Computed values

Q: What does HSEsol give for cubic CaMgNi<sub>4</sub> (No. 216)?
A: The volume is 13.6 A^3/atom.

Task: estimate the HSE06 result for hexagonal CaScB<sub>4</sub> (No. 191).
Answer: volume 11.0 A^3/atom

Q: What does rev-vdW-DF2 give for Pd2PtIn3 (P-3m1)?
A: The volume is 18.1 A^3/atom.

Task: estimate the BEEF-vdW result for rhombohedral ordered Mg<sub>0.75</sub>Zn<sub>0.25</sub>Se (No. 166).
Answer: volume 20.8 A^3/atom

Task: estimate the HSE06 result for AgCuGa2TeS3 (Cm).
Answer: volume 22.2 A^3/atom

Q: What does r²SCAN+D3(BJ) give for rhombohedral MgPtO<sub>3</sub> (No. 161)?
A: The volume is 10.4 A^3/atom.

Q: What does PBEsol give for tetragonal SrMg<sub>2</sub>InGe (No. 107)?
A: The volume is 25.0 A^3/atom.

Q: What does r²SCAN+rVV10+SOC give for trigonal TiSnPtSe<sub>6</sub> (No. 149)?
A: The volume is 24.2 A^3/atom.